Calculated properties

Formula & Symmetry & Case & Theory & Remark & Result \\
\hline
CaF$_{2}$ & Fm$\bar{3}$m, No. 225 & fluorine divacancy, in its lowest form at each charge & HSE06 & a doubtful electronic state; not checked against measurements & V$_{rel}$ (q = 0) 2.7 Å^3; min. slope of formation energy vs. (001) biaxial tensile strain across orientational variants of the defect, charge 0 -42 meV/%; biaxial strain coefficient of the defect formation energy ((001) plane, tensile positive), highest value over all orientations, charge state 0 -11 meV/%; strain sensitivity of the defect formation energy under [110] uniaxial tensile stress, signed minimum over orientations (q = 0) -19 meV/%; maximum ∂E$_{form}$/∂ε over orientations, uniaxial tension along [110] with lateral relaxation, charge state 0 -3 meV/% \\
HfZrO4 & Pc & Y on Hf's site next to a vacancy of O, an ordered alloy, in its lowest form at each charge & DD-r2SCAN & not checked against measurements & relaxation volume in charge state +1 with the Fermi level at the valence band maximum 5.5 Å^3; trace of the relaxation volume tensor for q = +1, E$_{F}$ at the CBM 7.7 Å^3; dE_f/dε_∥ ((001) biaxial strain, tension positive, charge state +1, E$_{F}$ = E$_{VBM}$) -59 meV/%; dE_f/dε (uniaxial stress ∥ [100], tensile ε > 0, q = +1, E$_{F}$ = E$_{VBM}$) -33 meV/% \\
MgO & - & substitutional boron impurity at the magnesium site paired with a substitutional sodium impurity at the magnesium site, in its lowest form at each charge & r²SCAN & not checked against measurements & relaxation volume in charge state -1 with the Fermi level at the valence band maximum 6.7 Å^3; trace of the relaxation volume tensor for q = -1, E$_{F}$ at the CBM -3.1 Å^3 \\
ferroelectric orthorhombic HfO$_{2}$ & - & substitutional fluorine impurity at the oxygen site paired with a substitutional magnesium impurity at the hafnium site, in its lowest form at each charge & r²SCAN & not checked against measurements & relaxation volume in charge state -3 with the Fermi level at the valence band maximum 6.7 Å^3; trace of the relaxation volume tensor for q = -3, E$_{F}$ at the CBM 1.3 Å^3; dE_f/dε_∥ ((001) biaxial strain, tension positive, charge state -3, E$_{F}$ = E$_{VBM}$) -2 meV/%; dE_f/dε (uniaxial stress ∥ [100], tensile ε > 0, q = -3, E$_{F}$ = E$_{VBM}$) 44 meV/% \\